Calculated properties

1. Li2AgAl3Te6 (P31m): r²SCAN volume 26.8 Å³/atom
2. NiCuIn (Amm2): GGA-PBEsol elastic Debye temperature 324.8 K
3. MgZr3N (Pm-3m): PBEsol+SOC density of states within about 0.2 eV of the Fermi level 0.492 states/eV per atom
4. Ti2NbSi2 (P4/mbm): SCAN density of states within about 0.4 eV of the Fermi level 0.484 states/eV per atom